{"compound": "InGaY4Sb6", "space_group": "Cm, no. 8", "method": "hybrid DFT (HSE06)", "remark": "doubtful: it includes the strain energy of another functional's geometry", "energy of formation [eV per atom]": -0.7}
{"compound": "AuAgSn", "space_group": "Imm2, no. 44", "method": "DFT (PBEsol)", "energy of formation [eV per atom]": -0.1}
{"compound": "Cd2ZnHgTe4", "space_group": "Pm", "method": "DFT (r2SCAN)", "energy of formation [eV per atom]": -0.5}
{"compound": "Ag3Rh", "space_group": "P63/mmc, no. 194", "method": "DFT (PBEsol)", "energy of formation [eV per atom]": 0.2}
{"compound": "AlGeSb", "space_group": "P-3m1, no. 164", "method": "optPBE-vdW", "energy of formation [eV per atom]": 0.0}
{"compound": "Na2Ga2SSe3", "space_group": "C2, no. 5", "method": "AM05", "energy of formation [eV per atom]": -0.9}
{"compound": "Ta5Zr", "space_group": "Cmmm, no. 65", "method": "hybrid DFT (HSE06)", "energy of formation [eV per atom]": 0.1}
{"compound": "Ca3BAsO3", "space_group": "P63/mmc, no. 194", "method": "MACE-MPA-0 (machine-learned potential)", "energy of formation [eV per atom]": -2.5}
{"compound": "ScZn3GaSe6", "space_group": "R3m, no. 160", "method": "r2SCAN+D3(BJ)", "energy of formation [eV per atom]": -1.0}
{"compound": "Mg2Cd2SeTe3", "space_group": "Fmm2, no. 42", "method": "optPBE-vdW", "energy of formation [eV per atom]": -0.8}
{"compound": "YOs2GeAs", "space_group": "I4mm, no. 107", "method": "DFT (PBEsol)", "energy of formation [eV per atom]": -0.4}
{"compound": "Ti2TaCu3", "space_group": "P2/m", "method": "DFT (LDA)", "remark": "doubtful: it includes the strain energy of another functional's geometry", "energy of formation [eV per atom]": 0.0}
{"compound": "ordered Sn0.75Ge0.25Te", "space_group": "P3m1, no. 156", "method": "DFT (r2SCAN)", "remark": "doubtful: it includes the strain energy of another functional's geometry", "energy of formation [eV per atom]": -0.1}
{"compound": "Na3TaO4", "space_group": "C2/m", "method": "DFT (PBEsol)", "energy of formation [eV per atom]": -2.3}
{"compound": "MgBeSn2P2As2", "space_group": "P1, no. 1", "method": "TPSS", "energy of formation [eV per atom]": -0.3}
{"compound": "yavapaiite-type BaGeP2O8", "space_group": "C2/m", "method": "hybrid DFT (HSE06)", "energy of formation [eV per atom]": -2.5}
{"compound": "defect chalcopyrite magnesium gallium selenide", "method": "DFT (PBEsol)", "energy of formation [eV per atom]": -0.8}
{"compound": "Ag3In2GaO6", "space_group": "C2/m, no. 12", "method": "WC", "remark": "doubtful: it includes the strain energy of another functional's geometry", "energy of formation [eV per atom]": -1.1}
{"compound": "HfSnS2", "space_group": "R-3m, no. 166", "method": "DFT (PBEsol)", "energy of formation [eV per atom]": -1.2}
{"compound": "ReO3-type CaHfF6", "method": "DFT (LDA)", "energy of formation [eV per atom]": -4.0}
{"compound": "Hf3VN4", "space_group": "Pmmm", "method": "DFT (r2SCAN)", "energy of formation [eV per atom]": -1.7}
{"compound": "YNiSi2", "space_group": "R-3m, no. 166", "method": "hybrid DFT (HSE06)", "energy of formation [eV per atom]": -0.8}
{"compound": "ZrPtGa", "space_group": "P63/mmc, no. 194", "method": "r2SCAN+rVV10", "energy of formation [eV per atom]": -1.0}
{"compound": "Ti2Al5", "space_group": "C2/m, no. 12", "method": "hybrid DFT (HSE06)", "energy of formation [eV per atom]": -0.3}